Computed values

With PBE, we obtain for FeB-type TiSi (Pnma) a frequency of the lowest Γ-point optical mode (negative values denote imaginary frequencies) of 166.6 cm⁻¹.
Calculations on LiAg7 (Fm-3m) with PBE yield a frequency of the lowest Γ-point optical mode (negative values denote imaginary frequencies) of 60.91 cm⁻¹.
With PBE, we obtain for TiMoN2 (P-3m1) a frequency of the lowest Γ-point optical mode (negative values denote imaginary frequencies) of 222.3 cm⁻¹.
With PET-OMAD-S (machine-learned potential), we obtain for InGa2N2Sb (P3m1) a frequency of the lowest Γ-point optical mode (negative values denote imaginary frequencies) of 35.71 cm⁻¹.
With SevenNet-l3i5 (machine-learned potential), we obtain for K2O6BrCl (Cm) a frequency of the lowest Γ-point optical mode (negative values denote imaginary frequencies) of 59.37 cm⁻¹.
Calculations on Si (C2/m) (+1.6% biaxial strain in the (001) plane) with GFN1-xTB (tight binding) yield a frequency of the lowest Γ-point optical mode (negative values denote imaginary frequencies) of 90.79 cm⁻¹.
With PBEsol, we obtain for LiSbF6 (lithium hexafluoroantimonate) (R-3) a frequency of the lowest Γ-point optical mode (negative values denote imaginary frequencies) of -110.3 cm⁻¹.
With PBE+D3(BJ), we obtain for β-magnesium chloride a frequency of the lowest Γ-point optical mode (negative values denote imaginary frequencies) of 157.6 cm⁻¹ and an average high-frequency dielectric constant of 2.894.
With MACE-MPA-0 (machine-learned potential), we obtain for zinc-blende copper(I) chloride (F-43m) (+2% uniaxial deformation along [001]) a frequency of the lowest Γ-point optical mode (negative values denote imaginary frequencies) of 139.8 cm⁻¹.
With r2SCAN, we obtain for Ga2Al2PAs3 (P-4m2) ((001)-plane biaxial strain: +0.5%) a frequency of the lowest Γ-point optical mode (negative values denote imaginary frequencies) of 76.86 cm⁻¹, an average high-frequency dielectric constant of 9.398 and a zero-frequency electronic refractive index (directional average) of 3.066.
With PBEsol, we obtain for monoclinic NaOH (P21/m) a frequency of the lowest Γ-point optical mode (negative values denote imaginary frequencies) of -361.6 cm⁻¹.
With SevenNet-l3i5 (machine-learned potential), we obtain for tetragonal barium titanate a frequency of the lowest Γ-point optical mode (negative values denote imaginary frequencies) of -154.5 cm⁻¹.